Computed values

At the r2SCAN level, La on C's site in 4H-SiC (space group P63mc) (on the 2b site with 4 Si neighbours at a mean 1.88 Å) (remark: this charge state isn't settled) shows a distance from the La atom to its nearest neighbour, Si (charge +1) of 2.61 Å and a displacement of the La atom from the lattice site (charge +1) of 0.67 Å.